With DFT (r2SCAN), we obtain for interstitial O near the interface of amorphous Al2O3 on amorphous InGa3Zn2O8 (0.2 Å into the amorphous InGa3Zn2O8 from interface 1, bonded to 1 O at charge +2, bonded to 2 Ga + 2 Zn at charge -2) (remark: one site in one model; shallow levels aren't counted; includes a wider rearrangement of the stack; its depth differs with its charge) a most stable defect charge state with the Fermi energy at the amorphous InGa3Zn2O8 valence-band edge of 2 e and a defect charge state with the Fermi level at the conduction band edge of amorphous InGa3Zn2O8 of -2 e.
With hybrid DFT (HSE06), we obtain for V_O–N complex near the a-HfO2/a-InGa3Zn2O8 interface (distance from interface 2 into the amorphous HfO2: 0.1 Å) (remark: one site in one model; shallow levels aren't counted; the passivant doesn't stay bonded at the defect; the defect moves or rebonds away from this site; includes a wider rearrangement of the stack; a more oxidized form may be more stable; its depth differs with its charge) a most stable defect charge state with the Fermi energy at the amorphous InGa3Zn2O8 valence-band edge of 5 e.